Computed values

PtPdFe₄B₄ (P4/m), ferromagnetic | DFT (PBEsol) | net magnetic moment 0.74 μB/atom
In₄Ni₄Ru₃FeMn₄ (P4̄3m) | MACE-MPA-0 (machine-learned potential) | formation energy 0.04 eV/atom